DFT results

HgInAsSe (space group R3m); r2SCAN+rVV10; modulus of rigidity: 20.6 GPa; Young's modulus: 55.0 GPa; Poisson's ratio: 0.34; density: 6.83 g/cm3; B: 56.0 GPa; universal elastic anisotropy (A_U): 1.0
potassium wolframate (space group C2/m); DFT (r2SCAN); modulus of rigidity: 10.1 GPa; Young's modulus: 27.4 GPa; Poisson's ratio: 0.36; density: 4.24 g/cm3; B: 32.1 GPa; universal elastic anisotropy (A_U): 3.5; vs measured: density = 4.208 g/cm³ (monoclinic)
NaMg(SO4)F·2H2O (space group P21/m); DFT (r2SCAN); modulus of rigidity: 25.7 GPa; Young's modulus: 65.1 GPa; Poisson's ratio: 0.27; density: 2.44 g/cm3; B: 43.8 GPa; universal elastic anisotropy (A_U): 0.74; vs measured: density = 2.414 g/cm³ (uklonskovite, calculated from X-ray cell)
Er5Au2Sb (space group I4/mcm); DFT (r2SCAN); modulus of rigidity: 29.2 GPa; Young's modulus: 77.3 GPa; Poisson's ratio: 0.33; density: 11 g/cm3; B: 73.9 GPa; universal elastic anisotropy (A_U): 0.74